Relaxed structures from a DFT study of an ordered monolayer of the phosphonic acid C4H11O3P (R-PO(OH)2 → RPO3* + H2, R = butyl) on bare Al(111)

They can include metastable forms, forms that only their symmetry keeps from distorting, and reference structures, such as a clean host or a free molecule. Many lattices were held, and may come from another functional. Learned potentials proposed many of the starting structures, and made any amorphous part.

A slab (12 Al, 4 C, 9 H, 3 O and 1 P atoms), relaxed in rev-vdW-DF2 with the first 6 atoms held:
29
Lattice="-4.2304 -2.4424 0 0 -4.8848 0 0 0 36" pbc="T T F"
Al -2.82 -3.257 1
Al 0 -3.257 1
Al -1.41 -0.814 1
Al -1.41 -4.071 3.303
Al -2.82 -1.628 3.303
Al 0 -1.628 3.303
Al -1.407 -2.438 5.656
Al -0.002 -0.001 5.656
Al -2.815 -4.887 5.775
Al -0.058 -3.286 8.034
Al -2.821 -3.187 8.029
Al -1.358 -0.841 8.069
O -4.101 -5.607 9.868
O -1.566 -5.604 9.912
O -2.832 -3.41 9.862
P -2.843 -4.868 10.388
C -2.918 -4.816 12.176
H -1.69 -3.046 12.332
H -3.897 -4.358 12.405
H -2.953 -5.859 12.538
H -0.825 -4.547 12.663
C -1.785 -4.026 12.834
C -2.029 -3.833 14.334
H -2.997 -3.317 14.474
H -0.824 -2.037 14.601
H -2.142 -4.82 14.817
H -4.183 -5.991 14.933
C -0.927 -3.045 15.035
H -1.133 -2.927 16.11

A slab (12 Al, 4 C, 9 H, 3 O and 1 P atoms), relaxed in rev-vdW-DF2 with the first 6 atoms held:
29
Lattice="-4.2304 -2.4424 0 0 -4.8848 0 0 0 36" pbc="T T F"
Al -2.82 -3.257 1
Al 0 -3.257 1
Al -1.41 -0.814 1
Al -1.41 -4.071 3.303
Al -2.82 -1.628 3.303
Al 0 -1.628 3.303
Al -4.227 -2.441 5.658
Al -1.414 -2.443 5.659
Al -2.823 -4.878 5.783
Al -0.059 -3.291 8.043
Al -1.356 -0.848 8.025
Al -2.821 -3.194 8.077
O -4.087 -5.626 9.88
O -1.555 -5.634 9.855
O -2.816 -3.437 9.921
P -2.815 -4.911 10.399
C -2.76 -4.994 12.201
H -3.854 -6.86 12.257
H -1.745 -5.352 12.44
H -2.843 -3.967 12.595
H -0.58 -3.014 12.726
C -3.81 -5.916 12.83
C -3.497 -6.2 14.302
H -2.504 -1.797 14.366
H -0.406 -0.722 14.471
H -3.404 -5.244 14.85
C -0.305 -4.639 14.988
H -1.297 -4.16 14.987
H -0.033 -4.846 16.035

A slab (12 Al, 4 C, 9 H, 3 O and 1 P atoms), relaxed in rev-vdW-DF2 with the first 6 atoms held:
29
Lattice="-4.2304 -2.4424 0 0 -4.8848 0 0 0 36" pbc="T T F"
Al -2.82 -3.257 1
Al 0 -3.257 1
Al -1.41 -0.814 1
Al -1.41 -4.071 3.303
Al -2.82 -1.628 3.303
Al 0 -1.628 3.303
Al -0.012 -4.881 5.658
Al -1.4 -2.443 5.656
Al -2.826 -4.901 5.78
Al -2.82 -3.177 7.968
Al -0.053 -3.277 8.108
Al -1.355 -0.836 8.062
O -2.817 -3.374 9.788
O -1.538 -5.567 9.903
O -4.07 -5.569 9.961
P -2.794 -4.802 10.393
C -2.686 -4.523 12.158
H -1.899 -3.75 12.207
H -3.629 -4.027 12.442
H -1.733 -1.548 12.575
H -4.124 -6.917 12.883
C -2.365 -5.691 13.097
C -3.599 -6.37 13.684
H -1.758 -5.304 13.933
H -0.07 -3.148 14.039
H -2.502 -3.165 14.555
C -3.248 -2.411 14.85
H -4.13 -2.947 15.235
H -2.819 -1.832 15.685

A slab (12 Al, 4 C, 9 H, 3 O and 1 P atoms), relaxed in rev-vdW-DF2 with the first 6 atoms held:
29
Lattice="-4.2304 -2.4424 0 0 -4.8848 0 0 0 36" pbc="T T F"
Al -2.82 -3.257 1
Al 0 -3.257 1
Al -1.41 -0.814 1
Al -1.41 -4.071 3.303
Al -2.82 -1.628 3.303
Al 0 -1.628 3.303
Al -2.83 -4.888 5.69
Al -0.011 -4.869 5.709
Al -1.403 -2.437 5.659
Al -2.805 -3.253 7.866
Al -1.427 -0.832 7.956
Al -0.783 -0.495 10.439
O -0.331 -3.718 10.9
O -3.659 -3.842 11.205
O -2.118 -5.796 11.605
P -3.575 -5.299 11.7
C -4.067 -5.296 13.434
H -0.808 -2.325 13.445
H -0.674 -4.844 13.541
H -3.345 -4.655 13.971
C -4.203 -6.657 14.116
H -3.23 -2.3 14.104
H -1.424 -3.499 15.541
C -0.476 -4.069 15.555
H -1.42 -1.142 15.71
H -3.994 -5.896 16.135
H -3.99 -3.531 16.344
C -0.699 -0.517 16.263
H -1.09 -5.258 17.282

A slab (28 Al, 8 C, 18 H, 6 O and 2 P atoms), relaxed in rev-vdW-DF2 with the first 14 atoms held:
62
Lattice="-9.8709 -2.4424 0 0 -4.8848 0 0 0 36" pbc="T T F"
Al -7.051 -5.699 1
Al -4.23 -5.699 1
Al -8.461 -3.257 1
Al -5.641 -3.257 1
Al -2.82 -3.257 1
Al 0 -3.257 1
Al -1.41 -0.814 1
Al -8.461 -6.513 3.303
Al -7.051 -4.071 3.303
Al -4.23 -4.071 3.303
Al -1.41 -4.071 3.303
Al -5.641 -1.628 3.303
Al -2.82 -1.628 3.303
Al 0 -1.628 3.303
Al -8.453 -4.88 5.623
Al -2.822 -4.931 5.571
Al -7.076 -2.432 5.611
Al -4.282 -2.433 5.565
Al -1.359 -2.435 5.58
Al -5.65 -4.887 5.732
Al -0.004 -4.878 5.753
Al -2.83 -3.26 7.728
Al -5.646 -3.182 7.978
Al -7.109 -5.719 8.087
Al -4.171 -5.741 8.068
Al -8.445 -3.277 8.092
Al -0.034 -3.195 8.077
Al -1.493 -0.863 8.093
O -5.583 -3.383 9.806
O -6.871 -5.568 9.934
O -4.327 -5.574 9.908
O -0.097 -3.419 9.921
O -8.661 -3.152 9.938
O -1.34 -0.733 9.936
P -0.072 -4.881 10.44
P -5.595 -4.82 10.391
H -4.279 -2.879 11.95
C -0.086 -4.855 12.234
C -5.531 -4.634 12.172
H -8.719 -5.528 12.377
H -3.394 -4.347 12.365
H -1.047 -4.392 12.521
H -6.478 -4.143 12.461
H -5.516 -5.634 12.639
C -4.32 -3.784 12.584
H -7.832 -2.151 12.579
H -0.113 -1.02 12.578
C -8.779 -6.529 12.843
H -3.132 -1.583 13.786
C -4.352 -3.372 14.056
H -2.216 -3.015 14.299
H -5.301 -2.841 14.26
C -8.912 -6.395 14.363
C -3.169 -2.478 14.43
H -9.866 -5.887 14.594
H -7.671 -4.614 14.579
H -4.364 -4.272 14.7
H -6.797 -6.137 14.848
H -8.988 -2.518 14.814
C -7.76 -5.626 15.008
H -3.223 -2.144 15.478
H -7.905 -5.517 16.094

A slab (28 Al, 8 C, 18 H, 6 O and 2 P atoms), relaxed in rev-vdW-DF2 with the first 14 atoms held:
62
Lattice="-5.6405 -4.8848 0 1.4101 -7.3272 0 0 0 36" pbc="T T F"
Al -4.23 -10.584 1
Al -2.82 -8.141 1
Al 0 -8.141 1
Al -4.23 -5.699 1
Al -1.41 -5.699 1
Al -2.82 -3.257 1
Al 0 -3.257 1
Al -4.23 -8.956 3.303
Al -1.41 -8.956 3.303
Al -2.82 -6.513 3.303
Al 0 -6.513 3.303
Al -4.23 -4.071 3.303
Al -1.41 -4.071 3.303
Al 0 -1.628 3.303
Al -2.841 -9.759 5.574
Al -2.829 -4.95 5.582
Al -1.374 -2.447 5.588
Al -1.398 -7.349 5.704
Al -0.025 -4.924 5.681
Al -0.005 -0.03 5.689
Al -4.219 -7.356 5.763
Al -2.823 -3.277 7.792
Al -4.168 -10.571 7.944
Al -0.067 -3.307 8.048
Al -0.027 -8.257 8.113
Al -2.76 -8.21 8.135
Al -1.49 -5.667 8.131
Al -4.22 -5.647 8.107
O -4.319 -10.714 9.758
O 0.088 -3.159 9.884
O -3.014 -8.131 9.977
O -0.012 -7.978 9.953
O -4.197 -5.893 9.951
O -1.206 -5.751 9.974
P -4.279 -7.362 10.446
P 0.082 -6.497 10.408
H -3.452 -10.142 12.06
H -4.613 -4.539 12.095
C -4.388 -7.392 12.24
C 0.346 -6.394 12.189
C -3.815 -11.065 12.543
H -4.747 -8.398 12.516
H -5.188 -6.682 12.516
H -2.31 -7.804 12.616
H -0.046 -7.32 12.642
H -2.701 -6.083 12.603
H -0.276 -5.562 12.565
C -3.067 -7.069 12.943
H -1.802 -9.74 13.963
H -2.866 -4.15 13.954
C -3.579 -10.996 14.051
C -3.526 -3.381 14.386
H -4.227 -10.214 14.492
C -3.194 -7.091 14.468
H -5.309 -4.617 14.522
H -3.596 -8.07 14.783
H -3.942 -6.342 14.783
H -1.119 -7.593 14.932
H -1.452 -5.847 14.913
C -1.871 -6.829 15.188
H -3.349 -3.351 15.473
H -2 -6.841 16.281

A slab (28 Al, 8 C, 18 H, 6 O and 2 P atoms), relaxed in rev-vdW-DF2 with the first 14 atoms held:
62
Lattice="-9.8709 -2.4424 0 0 -4.8848 0 0 0 36" pbc="T T F"
Al -7.051 -5.699 1
Al -4.23 -5.699 1
Al -8.461 -3.257 1
Al -5.641 -3.257 1
Al -2.82 -3.257 1
Al 0 -3.257 1
Al -1.41 -0.814 1
Al -8.461 -6.513 3.303
Al -7.051 -4.071 3.303
Al -4.23 -4.071 3.303
Al -1.41 -4.071 3.303
Al -5.641 -1.628 3.303
Al -2.82 -1.628 3.303
Al 0 -1.628 3.303
Al -5.645 -4.918 5.56
Al -2.809 -4.893 5.646
Al -7.111 -2.428 5.604
Al -4.187 -2.424 5.607
Al -1.404 -2.432 5.649
Al -8.478 -4.886 5.667
Al -0.003 -4.879 5.659
Al -5.667 -3.251 7.745
Al -4.318 -5.672 8.044
Al -2.854 -3.315 7.979
Al -7.007 -5.67 8.091
Al -8.448 -3.307 8.076
Al -0.048 -3.235 8.086
Al -1.38 -0.794 8.089
O -2.922 -3.122 9.807
O -9.713 -5.802 9.931
O -7.162 -5.776 9.939
O -4.171 -5.807 9.89
O -8.405 -3.092 9.921
O -1.628 -0.939 9.932
P -8.432 -6.514 10.44
P -2.91 -1.681 10.384
H -4.267 -3.594 11.914
C -8.427 -6.546 12.233
C -2.986 -1.863 12.163
H -9.678 -3.424 12.332
H -5.125 -2.123 12.376
H -2.045 -2.363 12.458
H -7.467 -2.125 12.522
H -8.403 -5.499 12.585
H -0.68 -4.359 12.591
C -4.206 -2.706 12.569
H -2.994 -0.864 12.63
C -9.606 -2.44 12.831
H -5.388 -4.93 13.708
C -4.159 -3.158 14.029
H -3.208 -3.695 14.207
H -6.291 -3.52 14.298
C -9.462 -2.624 14.344
C -5.337 -4.064 14.389
H -0.804 -1.987 14.514
H -8.501 -3.131 14.55
H -4.138 -2.278 14.699
H -9.391 -6.519 14.831
H -1.701 -0.486 14.826
C -0.73 -0.986 14.969
H -5.264 -4.443 15.42
H -0.58 -1.122 16.052

A slab (16 Al, 4 C, 9 H, 3 O and 1 P atoms), relaxed in rev-vdW-DF2 with the first 8 atoms held:
33
Lattice="-5.6405 0 0 0 -4.8848 0 0 0 36" pbc="T T F"
Al -2.82 -3.257 1
Al 0 -3.257 1
Al -4.23 -0.814 1
Al -1.41 -0.814 1
Al -4.23 -4.071 3.303
Al -1.41 -4.071 3.303
Al -2.82 -1.628 3.303
Al 0 -1.628 3.303
Al -2.79 -4.855 5.625
Al -0.031 -4.86 5.628
Al -4.232 -2.467 5.619
Al -1.417 -2.425 5.847
Al -4.221 -0.803 7.797
Al -5.573 -3.279 8.119
Al -1.409 -0.727 8.065
Al -2.885 -3.276 8.184
O -1.389 -0.939 9.897
O -2.666 -3.119 10.032
O -0.116 -3.13 9.959
P -1.375 -2.382 10.474
H -5.508 -0.58 11.977
C -1.267 -2.215 12.255
H -4.752 -2.103 12.452
H -2.168 -1.657 12.567
C -5.627 -1.455 12.643
H -1.314 -3.217 12.717
H -4.24 -4.223 13.75
C -5.632 -0.98 14.097
H -0.887 -0.352 14.266
H -3.475 -0.814 14.383
C -4.375 -0.182 14.448
H -0.092 -1.846 14.777
H -4.423 -4.66 15.47

A slab (16 Al, 4 C, 9 H, 3 O and 1 P atoms), relaxed in rev-vdW-DF2 with the first 8 atoms held:
33
Lattice="2.8203 4.8848 0 -2.8203 4.8848 0 0 0 36" pbc="T T F"
Al 0 1.628 1
Al -1.41 4.071 1
Al 1.41 4.071 1
Al 0 6.513 1
Al 0 3.257 3.303
Al -1.41 5.699 3.303
Al 1.41 5.699 3.303
Al 0 8.141 3.303
Al 0.025 4.899 5.622
Al 2.797 4.9 5.622
Al 1.411 7.3 5.621
Al 1.411 2.447 5.872
Al -1.409 4.064 7.805
Al -0.055 1.58 8.183
Al 1.404 4.134 8.228
Al 0.066 6.479 8.185
O 0.161 1.668 10.019
O -0.124 6.602 10.023
O 1.386 3.888 10.074
P -1.406 7.298 10.55
H -1.725 5.062 12.335
C -1.423 7.21 12.34
H -0.046 5.56 12.574
H 0.386 2.636 12.656
H -0.71 7.961 12.723
C -1.087 5.804 12.853
H -1.458 3.504 14.407
C -1.278 5.679 14.366
H 0.485 1.002 14.616
H 0.188 4.103 14.713
C -0.879 4.304 14.9
H -0.685 6.461 14.876
H -1.051 4.222 15.984

A slab (16 Al, 4 C, 9 H, 3 O and 1 P atoms), relaxed in rev-vdW-DF2 with the first 8 atoms held:
33
Lattice="-5.6405 0 0 0 -4.8848 0 0 0 36" pbc="T T F"
Al -2.82 -3.257 1
Al 0 -3.257 1
Al -4.23 -0.814 1
Al -1.41 -0.814 1
Al -4.23 -4.071 3.303
Al -1.41 -4.071 3.303
Al -2.82 -1.628 3.303
Al 0 -1.628 3.303
Al -0.003 -0.015 5.613
Al -2.813 -4.868 5.736
Al -4.195 -2.412 5.661
Al -1.45 -2.402 5.664
Al -0.01 -3.248 7.814
Al -2.817 -3.284 8.112
Al -4.286 -0.791 8.05
Al -1.356 -0.782 8.152
O -4.135 -0.902 9.885
O -2.821 -3.077 9.965
O -1.591 -0.87 10
P -2.877 -1.606 10.468
H -4.949 -3.417 11.145
H -0.102 -2.014 11.848
C -5.212 -2.946 12.108
H -1.346 -4.173 12.253
C -3.036 -1.54 12.257
H -3.449 -0.535 12.441
H -2.029 -1.563 12.698
C -0.486 -3.894 12.876
C -3.938 -2.617 12.885
H -3.346 -3.536 13.021
H -5.596 -4.824 13.144
H -0.854 -3.443 13.815
H -4.205 -2.277 13.904
